r²SCAN+rVV10 predicts that a shorted capacitor of tetragonal (P4mm) PbZr0.5Ti0.5O3 (001) between Ni(001) electrodes (16 cation planes thick, ending in (Zr,Ti)O2 below and PbO above, ordered alloy, fcc Ni strained to fit the film, single domain, polarized toward the top interface, planes counted from the interface that the polarization points away from) (remark: not checked against measurements) has an out-of-plane polar cation-anion offset in cation plane 1 of 0.34 Å, an out-of-plane polar cation-anion offset in cation plane 2 of 0.43 Å, an out-of-plane polar cation-anion offset in cation plane 3 of 0.35 Å, an out-of-plane polar cation-anion offset in cation plane 4 of 0.46 Å, an out-of-plane polar cation-anion offset in cation plane 5 of 0.35 Å and an out-of-plane polar cation-anion offset in cation plane 6 of 0.47 Å.

r²SCAN+rVV10 predicts that a shorted capacitor of tetragonal (P4mm) BaTiO3 (001) between Pt(001) electrodes (17 cation planes thick, ending in TiO2, fcc Pt strained to fit the film, abrupt single-domain model, with Hf in place of all the outermost cations at its top interface, polarized toward the top interface, planes counted from the interface that the polarization points away from) (remark: not checked against measurements) has an out-of-plane polar cation-anion offset in cation plane 1 of 0.06 Å, an out-of-plane polar cation-anion offset in cation plane 2 of 0.14 Å, an out-of-plane polar cation-anion offset in cation plane 3 of 0.15 Å, an out-of-plane polar cation-anion offset in cation plane 4 of 0.13 Å, an out-of-plane polar cation-anion offset in cation plane 5 of 0.15 Å and an out-of-plane polar cation-anion offset in cation plane 6 of 0.13 Å.

r²SCAN+rVV10 predicts that tetragonal (P4mm) KNbO$_{3}$(001) sandwiched between short-circuited Ag(001) electrodes (17 cation planes thick, ending in NbO2, fcc Ag strained to fit the film, started as one domain, polarity named as it started, planes counted from the interface that the polarization points away from) (remark: not checked against measurements; the film split into two opposed domains, so its polarization and field are only means) has an out-of-plane polar cation-anion offset in cation plane 1 of 0.24 Å, an out-of-plane polar cation-anion offset in cation plane 2 of 0.14 Å, an out-of-plane polar cation-anion offset in cation plane 3 of 0.20 Å, an out-of-plane polar cation-anion offset in cation plane 4 of 0.11 Å, an out-of-plane polar cation-anion offset in cation plane 5 of 0.16 Å and an out-of-plane polar cation-anion offset in cation plane 6 of 0.09 Å.